First-principles data

compound  space group  case  functional  remark  isotropic part of the ²⁹Si hyperfine tensor [MHz]  ²⁹Si anisotropic hyperfine parameter b (with A∥ = a + 2b) [MHz]
3C-SiC  F-43m  N on C's site next to a vacancy of Si, 3C polytype, charge -1, spin 1, about C3v symmetry, nucleus: Si with 4 C at 1.88 to 1.89 Å, 4.66 Å from the atom with the most spin, mean of 6 alike  DD-PBE0 on HSE06 geometries  the isotropic part lacks core polarization  -1.71  -0.44
c-elemental silicon  -  S substitutional neighboring an Au substitutional, charge +1, spin 1, about C3v symmetry, nucleus: Si with 3 Si at 2.33 to 2.34 Å and 1 Au at 2.40 Å, 2.4 Å from the atom with the most spin, mean of 3 alike  DD-PBE0 on HSE06 geometries  the ground state is unsure; the isotropic part lacks core polarization  -42.3  -13.9